Computed values

Al2SiO5 [No. 44] by r2SCAN meta-GGA -> total (electronic + ionic) dielectric constant 4.2; vs lab value: Al2SiO5 (sillimanite, Pnma): static permittivity 4.8 (radio frequency)
WOBr3 [No. 71] by DFT (PBEsol) -> total (electronic + ionic) dielectric constant 31.8
Li2Si7O15 [No. 39] by r2SCAN+rVV10 -> total (electronic + ionic) dielectric constant 4.5
Tb3CuGeO7 [No. 173] by r2SCAN meta-GGA -> total (electronic + ionic) dielectric constant 16.0
Sr3Ga2As4 (strontium gallium arsenide) [No. 15] by r2SCAN meta-GGA -> total (electronic + ionic) dielectric constant 17.5
BaZrO3 (barium zirconium oxide) [No. 74] by r2SCAN meta-GGA -> total (electronic + ionic) dielectric constant 53.3; vs lab value: BaZrO3 (Pm-3m): static permittivity 43 (ceramic, at 1 MHz)
α-MgH2 [No. 136] by HSE06 hybrid DFT -> total (electronic + ionic) dielectric constant 9.8
LiAl(CN2)2 [No. 12] by HSE06 hybrid DFT -> total (electronic + ionic) dielectric constant 10.1
frankdicksonite (BaF2) by r2SCAN+rVV10 -> total (electronic + ionic) dielectric constant 7.4; vs lab value: static permittivity 7.32
ZnHfF6 (zinc hafnium fluoride) [No. 14] by r2SCAN meta-GGA -> total (electronic + ionic) dielectric constant 6.8
Li2TiO3 (lithium titanium oxide) [No. 44] by HSE06 hybrid DFT -> total (electronic + ionic) dielectric constant 43.1; vs lab value: Li2TiO3 (C2/c): static permittivity 24.01 (ceramic, microwave frequency, sintered with LiF aid)
KCu2GaS3 (potassium copper gallium sulfide) [No. 40] by r2SCAN meta-GGA -> total (electronic + ionic) dielectric constant 15.3